First-principles data

When the 121Sb Mössbauer spectrum of Ca3AuSb2 [Pnma] is calculated with r2SCAN+rVV10, the average isomer shift relative to InSb is 1.33 mm/s. We ran r2SCAN+U on Ca3Cr2Si3O12 [Ia-3d] and found that its magnetic moment per atom is 0.0 μ_B/atom. When Sn6Sb2AsTe3 [C2/m] is calculated with r2SCAN+rVV10, the Sn 5s PDOS at EF (states/eV/Sn atom) is 0.21, the Sn 5p PDOS at EF (states/eV/Sn atom) is 0.25, the Sb 5s PDOS at EF (states/eV/Sb atom) is 0.024, the Sb 5p PDOS at EF (states/eV/Sb atom) is 0.70, the As 4s PDOS at EF (states/eV/As atom) is 0.025 and the As 4p PDOS at EF (states/eV/As atom) is 0.43. When Mg2CoRhSb2 [Ibam] is calculated with DFT-r2SCAN, the magnetic moment per atom is 0.2 μ_B/atom. When Y3Mg3RhCuGa [P-6] is calculated with DFT-r2SCAN, the maximum ρλ over the transport axes is 26.9 ×10⁻¹⁶ Ω m². We ran DFT-r2SCAN on Ca2Pd6Si3 [P-62m] and found that its formation energy from the elements is -0.7 eV atom⁻¹. When AgRuSbO6 [C2/c] is calculated with DFT-r2SCAN, the formation energy from the elements is -1.0 eV atom⁻¹. We ran DFT-r2SCAN on Sc5Ni2Ge [I4/mcm] and found that its volume-normalized absorption cross section of a small nanosphere in water (400–700 nm) is 17 μm²/μm³ and its volume-normalized absorption cross section of a small nanosphere in water (700–1350 nm) is 5.8 μm²/μm³. We ran DFT-r2SCAN on YCd3 [Fm-3m] and found that its incompressibility is 66 GPa. When Mg3Cu8Zn [R3m] is calculated with DFT-r2SCAN, the average volume per atom is 14 Å3/atom. We ran DFT-r2SCAN on Zr2Co [Pnma] and found that its maximum ρλ over the transport axes is 30.7 ×10⁻¹⁶ Ω m². We ran DFT-r2SCAN on NdNi4B [P6/mmm] and found that its ε″ (interband, 0.5 eV) is 70, its ε″ (interband, 0.75 eV) is 56, its ε″ (interband, 1 eV) is 44, its ε″ (interband, 1.25 eV) is 32, its ε″ (interband, 1.5 eV) is 30 and its ε″ (interband, 2 eV) is 25. We ran r2SCAN+rVV10 on CsGeIBr2 [P4/mmm] and found that its electric field gradient Vzz at Br is 31.1 ×10²¹ V/m², its electric field gradient asymmetry η at the bromine nucleus is 0.02, its magnitude of CQ(Br) is 232 MHz and its maximum bromine nuclear quadrupole resonance (NQR) frequency is 116 MHz. We ran DFT-r2SCAN on Ti6FeCo [I4/mmm] and found that its magnetic moment per atom is 0.0 μ_B/atom. We ran DFT-r2SCAN on MgPt5Te [P4/mmm] and found that its mean Bader atomic volume of magnesium is 5.0 Å^3, its mean Bader atomic volume of platinum is 19.2 Å^3 and its mean Bader atomic volume of tellurium is 18.4 Å^3. When CsNiTc2O8 [P-1] is calculated with r2SCAN+U, the closest Tc–O contact distance is 1.72 angstrom, the closest Ni–O contact distance is 2.02 angstrom and the closest Cs–O contact distance is 3.16 angstrom.